At the transition-state theory on rev-vdW-DF2//r2SCAN+rVV10 level, the reaction O-GaCl2* + H2O → O-GaCl(OH)* + HCl (co-reactant's ligand exchange; following O-H* + GaCl3 → O-GaCl2* + HCl; the grafted Ga is bonded to one O and one OH of the surface) on a-InGaZnO₄ (6.9 OH/nm²) (cell area 1.16 nm²) (remark: r2SCAN+rVV10 missed its lab check on barriers; one patch of a glass that a learned potential made; the barrier may be largely the molecule's release from another site; the products lie above the transition state) shows a log10 of the first-order rate constant in s⁻¹ for barrier crossing from the adsorbed state at 300 °C of 5.0 and a log10 of the first-order rate constant in s⁻¹ for barrier crossing from the adsorbed state at 400 °C of 6.3.
At the transition-state theory on HSE06-D3(BJ)//r2SCAN+rVV10 level, the reaction SiH3CH3(g) → SiH2CH3* + H* (dissociative adsorption) at the two atoms of one dimer (bare Si and bare Si) on clean Si(001)-(2×1) with one subsurface Ge atom just below the reaction site (2.36 nm² supercell) (remark: r2SCAN+rVV10 missed its lab check on barriers) shows a log₁₀ of the first-order rate constant for reaction from the adsorbed state, in s⁻¹, at 800 °C of 10.6 and a log₁₀ of the first-order rate constant for reaction from the adsorbed state, in s⁻¹, at 1000 °C of 10.9.
At the transition-state theory on r2SCAN+rVV10 level, the reaction GeH3CH3(g) → GeH2CH3* + H* (dissociative adsorption) at the two atoms of one dimer (bare Si and bare Si) on Si(001)-(2×1) with all other surface sites capped by H (2.36 nm² supercell) (remark: this method missed its lab check on barriers) shows a log₁₀ of the first-order rate constant for reaction from the adsorbed state, in s⁻¹, at 800 °C of 10.7 and a log₁₀ of the first-order rate constant for reaction from the adsorbed state, in s⁻¹, at 1000 °C of 10.9.
According to transition-state theory on rev-vdW-DF2//r2SCAN+rVV10, the etch step (*O)Si(OH)3 + H2O(g) + H2O(g) → *OH + H2O(g) + Si(OH)4(g) (H2O breaking the last Si-O back bond, with a second H2O as the proton's relay; once the site has reacted with 2 H2O) on a-SiO₂ (4.1 OH/nm²) (initial d(Si-O) = 1.61, 1.61, 1.63, 1.65 Å at the reacting Si, 1.63 Å bond broken, cell area 1.45 nm²) (remark: r2SCAN+rVV10 missed its lab check on barriers; a higher saddle may lie on the way; one patch of a glass that a learned potential made; one site of one small amorphous model; the products lie above the transition state; the surface is metastable, as it has a lower form) has a base-10 logarithm of the first-order rate constant in s⁻¹ for reaction of the adsorbed reactant at 25 °C of -14.2, a base-10 logarithm of the first-order rate constant in s⁻¹ for reaction of the adsorbed reactant at 250 °C of -3.8 and a base-10 logarithm of the first-order rate constant in s⁻¹ for reaction of the adsorbed reactant at 600 °C of 1.7.